Calculated properties

Compound & Space group & System & Functional & CBM depth below vacuum [eV] \\
\hline
(11$\bar{1}$)-oriented monoclinic O6 Rh1 Sr1 Y2 surface & P2$_{1}$/c, no. 14 & outermost layer O, subsurface Y$_{2}$O and O, from the bulk band edges & r2SCAN meta-GGA & 2.86 \\
downeyite (SeO$_{2}$) & - & (100) surface, outermost layer O, subsurface SeO$_{2}$, from the bulk band edges & HSE06 hybrid DFT & 4.17 \\
(010)-oriented orthorhombic F1 O7 Ta3 surface & Cmmm, no. 65 & outermost layer O, subsurface Ta, from the bulk band edges & r2SCAN meta-GGA & 3.83 \\
(02$\bar{2}$1)-oriented rhombohedral Ca1 Ir1 O6 Sr3 surface & R$\bar{3}$c, no. 167 & outermost layer O, subsurface SrCaO (out of SrCaO$_{2}$) and O, from the bulk band edges & r2SCAN meta-GGA & 2.79 \\
(010)-oriented triclinic Br1 Lu1 Mo1 O4 surface & P$\bar{1}$, no. 2 & outermost layer OBr, subsurface LuO, from the bulk band edges & r2SCAN meta-GGA & 4.54 \\
(110)-oriented cubic Pb3 Sn1 Te4 surface & Pm$\bar{3}$m, no. 221 & outermost layer half a layer of Pb$_{2}$Te$_{2}$, subsurface PbSnTe$_{2}$, from the bulk band edges & r2SCAN+rVV10 & 3.75 \\
(001)-oriented monoclinic F2 O2 Sr2 surface & C2/m, no. 12 & outermost layer F, subsurface Sr, from the bulk band edges & r2SCAN meta-GGA & 1.35 \\
(11$\bar{1}$)-oriented monoclinic Cs$_{3}$NpO$_{4}$(OH)$_{2}$·3H$_{2}$O surface & C2/c, no. 15 & outermost layer 2 H, subsurface O (out of CsO$_{2}$), H, 2 Cs, CsO (out of CsO$_{2}$), O, OH, O$_{3}$H, H, H and H, from the bulk band edges & HSE06 hybrid DFT & 1.67 \\
Mg2SnSe4 & Pnma & (121) surface, ending in Se (out of 3 Se) over 2 Se (out of 3 Se) and Se, from the bulk band edges & HSE06 hybrid DFT & 4.37 \\
(331)-oriented antifluorite Mg$_{2}$C surface & - & outermost layer Mg, subsurface C, from the bulk band edges & r2SCAN meta-GGA & 2.65 \\
NaAu(CN3S2)2·3H2O & P-1 & (010) surface, ending in N over N and NH, from the bulk band edges & r2SCAN+rVV10 & 4.09 \\
(100)-oriented orthorhombic Br2 Sr1 surface & Pnma, no. 62 & outermost layer Br, subsurface Br and Sr, from the bulk band edges & r2SCAN+rVV10 & 1.97 \\
(001)-oriented monoclinic Ca2 O2 S2 Sn1 surface & C2/m, no. 12 & outermost layer S, subsurface Ca, from the bulk band edges & r2SCAN meta-GGA & 2.35 \\
(10$\bar{1}$0)-oriented hexagonal Ba5 O10 Ru2 surface & P6$_{3}$/mmc, no. 194 & outermost layer half a layer of Ba$_{4}$O$_{2}$, subsurface 2 O, from the bulk band edges & r2SCAN meta-GGA & 1.96 \\
ZnTa2O6 & Pbcn & (131) surface, ending in 2 O over O, from the bulk band edges & r2SCAN meta-GGA & 4.38 \\
(001)-oriented monoclinic Nb2 O15 P4 surface & P2$_{1}$, no. 4 & outermost layer O, subsurface 2 O, from the bulk band edges & HSE06 hybrid DFT & 4.50 \\